r2SCAN+D3(BJ) run on Hf2SnSTe5 (Cm) finished: volume = 31.0 Å³ per atom
r²SCAN run on MgCdAs4 (F222), 1 + 1 superlattice finished: mean distance from Mg to its 4 nearest neighbours = 2.676 Å
PBEsol+D3(BJ) run on CdCaTe2 (P4/mmm) (remark: without LO-TO splitting) finished: highest zone-center phonon = 209 cm⁻¹
PET-OMAD-S (machine-learned potential) run on BaMgGa3 (I-4m2) (remark: without LO-TO splitting) finished: highest zone-center phonon = 221 cm⁻¹